{"formula": "otherwise hydrogen-terminated Si(001) 2x1 surface", "case": "reaction Al(CH3)3(g) → Al(CH3)2* + CH3* (dissociative adsorption) at neighbouring atoms of two dimers in one row (bare Si and bare Si), A = 2.36 nm² per surface cell", "xc": "r²SCAN+rVV10", "remark": "not checked against measurements", "energy of reaction, from isolated reactants to product [eV]": -2.73}
{"formula": "reaction Cu(P(CH3)3)(acac)* → Cu(CH3C(O)CHC(CH2)O)(P(CH3)3)* + H* on Al/Cu-terminated η2-CuAl(001) (axes b < c < a)", "case": "acac: acetylacetonate", "xc": "rev-vdW-DF2", "remark": "this method puts whole depositions too far uphill; a bond is so stretched that an adsorbate may be little more than its pieces", "reaction energy for separately adsorbed reactants and products [eV]": -0.70}